DFT results

r2SCAN+rVV10//rev-vdW-DF2 gives Al(N(CH3)3) on the Al/Ru-terminated RuAl(110) surface (remark: the same calculation in rev-vdW-DF2 missed its lab check; the slab's lower magnetic state isn't used) a formation energy (against Al(s), CH4(g), NH3(g) and H2(g)) of 0.62 eV. PBEsol on HSE06 geometries gives a defect pair of a vacant O site and a W dopant on a Hf site in monoclinic hafnium oxide (#14) (charge -2, spin 1, on the O site with 3 Hf at a mean 2.08 Å, about C1 symmetry, nucleus: W with 4 O at 2.06 to 2.18 Å and 2 Hf at 2.75 to 2.77 Å, part of the defect and with the most spin) (remark: transition-metal guests' couplings missed their lab check; the ground state is unsure; the orbital term is left out, and may be large; the isotropic part lacks core polarization) an axial ¹⁸³W hyperfine coupling b (A∥ = a + 2b) of 12.7 MHz. LAK on r2SCAN geometries gives an O atom (bonded to 1 Ga and 3 Zn; 3.28 Å from the defect) at an O vacancy (charge 0; the missing O was bonded to 3 Zn; nearest metals Zn at 1.6 Å, Zn at 1.7 Å, Zn at 2.1 Å, Zn at 3.0 Å and Zn at 3.0 Å) in amorphous In-Ga-Zn oxide (In:Ga:Zn = 1:1:4) (remark: such values missed their lab check; a learned potential made the glass) a quadrupole coupling C_Q of ¹⁷O of 3.41 MHz. r2SCAN on HSE06 geometries gives a defect pair of a lattice vacancy and a substitutional Mg dopant in cubic diamond (carbon) (charge -3, spin 1/2, about Ci symmetry, nucleus: C with 3 C at 1.49 to 1.51 Å and 1 Mg at 2.06 Å, 2.75 Å from the atom with the most spin, mean of 2 alike) (remark: in a test radical the isotropic part was over 25% off the all-electron value) an isotropic ¹³C hyperfine coupling a of 66.0 MHz and an axial ¹³C hyperfine coupling b (A∥ = a + 2b) of 19.2 MHz. rev-vdW-DF2 predicts that Mo((CH3)3CN)(N(CH3)2) adsorbed on Mo/Si-terminated tetragonal MoSi2(110) (remark: this method missed its lab check) has a formation energy (against Mo(s), CH4(g), NH3(g) and H2(g)) of 3.19 eV. HSE06-D3//r2SCAN+rVV10 predicts that dicobalt hexacarbonyl tert-butylacetylene adsorbed on bare β-Ga2O3(010) (coverage 0.73 per nm², intact) (remark: not checked against measurements; the surface is metastable, as it has a lower form) has an adsorption energy (negative if bound) of -2.28 eV. r2SCAN with half a core hole predicts that an O atom (neighbours Ga at 1.84 Å (which has 4 O), Ga at 1.86 Å (4 O), Zn at 2.01 Å (4 O); 2.18 Å from the defect) at an O vacancy (charge +2; the missing O was bonded to 2 Ga and 1 Zn; nearest metals Ga at 2.0 Å, Ga at 2.3 Å, Ga at 2.6 Å, Zn at 2.7 Å and In at 3.4 Å) in In-Ga-Zn oxide (amorphous, 1:4:1 metal atomic ratio) (remark: such values missed their lab check; a learned potential made the glass; includes a lasting rearrangement of the glass) has a shift of the onset of the O K-edge absorption (relative to the same atom without the defect) of -0.62 eV and a shift of the centroid of the O K-edge absorption (relative to the same atom without the defect) of -0.28 eV. PBE0-D3(BJ) on r2SCAN+rVV10 geometries gives the reaction P-O + HBr → P-Br + H-O of one molecule with one P-O bond in BPSG dielectric containing three boron and two phosphorus atoms per 14 silicon atoms (represented by Si28B6P4O75) (at one 1.56 Å bond picked for a low transition state, with the attacked P bonded to 4 O, and the leaving O to 1 B and 1 P at an angle of 110° to the bond) (remark: the same calculation in r2SCAN+rVV10 missed its lab check on reaction energies; the glass is a bond-switching model; other bonds change too; includes a lasting rearrangement of the glass) a reaction energy (from the free gas and the empty glass, negative if favourable) of 0.45 eV. ωB97M-V//ωB97X-D3(BJ) predicts that the product complex of the gas-phase ligand exchange MoO2Br2 + Ga(CH3)3 → MoO2(CH3)Br + Ga(CH3)2Br (singlet) (remark: not checked against measurements) has an enthalpy at 298 K relative to the separated reactants of -99.6 kJ/mol. HSE06 predicts that a defect pair of a Sc dopant on an Al site and a Hf dopant on an Al site in aluminum nitride (charge 0, spin 1/2, about C1 symmetry, nucleus: Hf with 4 N at 2.02 to 2.09 Å, part of the defect, 3.02 Å from the atom with the most spin) (remark: hardly checked against measurements for such a metal; the isotropic part lacks core polarization) has an isotropic ¹⁷⁷Hf hyperfine coupling a of 74.0 MHz and an axial ¹⁷⁷Hf hyperfine coupling b (A∥ = a + 2b) of 24.5 MHz. HISS predicts that vacant O site in amorphous In–Zn oxide (In:Zn = 1:3) (153-atom sample no. 2, Fermi level at the conduction band minimum, against ½O2) (remark: a learned potential made the glass; not checked against measurements; corrected for the glass's own relaxation) has a formation energy at the most stable site (charge +2) of 2.10 eV. transition-state theory on r2SCAN on r2SCAN+rVV10 geometries gives one Ne atom in amorphous ZnSnO3 network (remark: not checked against measurements; a learned potential made the glass; uncertain by an order of magnitude or more; a real film may be far more permeable; in some cells the energy may include a settling of the glass, or the gas only turns or shifts at the saddle) a log10 of the permeability in mol/(m s Pa) (dilute gas, 25 °C, median over 3 cells) of -52.8, a log10 of the permeability in mol/(m s Pa) (dilute gas, 200 °C, median over 3 cells) of -38.4 and a log10 of the permeability in mol/(m s Pa) (dilute gas, 400 °C, median over 3 cells) of -31.1. harmonic transition-state theory on r2SCAN+rVV10//rev-vdW-DF2 predicts that the elementary step cyclo[C(CHCH3)CHCHCHCH]_ads → cyclo[C(CHCH2)CHCHCHCH]_ads + H_ads at the Al-terminated NiAl(100) surface (remark: the same calculation in rev-vdW-DF2 missed its lab check on barriers; the barrier may be too low, as DFT didn't follow the whole path) has a log10 of the forward rate constant in s⁻¹ (200 °C) of 2.8, a log10 of the forward rate constant in s⁻¹ (300 °C) of 4.5, a log10 of the forward rate constant in s⁻¹ (400 °C) of 5.7, a log10 of the backward rate constant in s⁻¹ (300 °C, per site at unit coverages) of 0.0 and a log10 of the reaction probability per collision from the gas (300 °C) of 0.0. HSE06 predicts that an Ir dopant on a Ca site in α-calcium fluoride (remark: this charge state isn't settled) has a distance from the Ir atom to its nearest neighbour, F (charge +3) of 1.99 Å, a displacement of the Ir atom from the lattice site (charge +3) of 0.00 Å, a distance from the Ir atom to its nearest neighbour, F (charge +2) of 1.98 Å, a displacement of the Ir atom from the lattice site (charge +2) of 0.00 Å, a distance from the Ir atom to its nearest neighbour, F (charge +1) of 2.02 Å and a displacement of the Ir atom from the lattice site (charge +1) of 0.01 Å. r2SCAN-D4/SMD//B3LYP-D4 predicts that the peracetic-acid oxidation of the Si-C linkage in Si(OH)F2-CH2SiH3, a molecular model of SiC or SiCO, in aqueous solution (3 further explicit waters, etchant at 1 mol/L, multistep oxidation) (remark: this method missed its lab check; the change with temperature is unreliable) has a log10 of the Eyring rate per bond in s⁻¹ (80 °C, 1 mol/L of etchant) of 0.3. RPBE//rev-vdW-DF2 gives the reaction NiCp(NO)* → Ni(Cp)* + NO* on Ni-terminated δ-Ni2Si(100) (axes b < a < c) precovered with 7.6 H per nm² (1.05 nm² cell) (remark: the layer rearranges into a higher form than its reference, and a lower one may exist) an activation barrier from the adsorbed reactant of 0.55 eV, an energy of the transition state relative to the gas-phase reactant of -0.27 eV and an energy of the transition state less that on the clean surface, both relative to the gas of 0.63 eV.